According to r2SCAN+rVV10, BaNiSi (P4/nmm, No. 129) has a plasma energy of 3.73 eV, a square root of the mean-square Fermi velocity of 5.35 ×10⁵ m/s, a figure of merit ρ$_{0λ}$ of 19.3 ×10⁻¹⁶ Ω m², a min. plasma freq. of 1.83 eV, a largest principal plasma frequency of 4.39 eV and a product of resistivity and electron mean free path along the most favourable axis of 14.2 ×10⁻¹⁶ Ω m².
According to r²SCAN, NiPd$_2$Sb$_4$ (C2/m, No. 12) has a plasma energy of 5.55 eV, a square root of the mean-square Fermi velocity of 7.72 ×10⁵ m/s, a figure of merit ρ$_{0λ}$ of 13.3 ×10⁻¹⁶ Ω m², a min. plasma freq. of 4.52 eV, a largest principal plasma frequency of 6.23 eV and a product of resistivity and electron mean free path along the most favourable axis of 10.9 ×10⁻¹⁶ Ω m².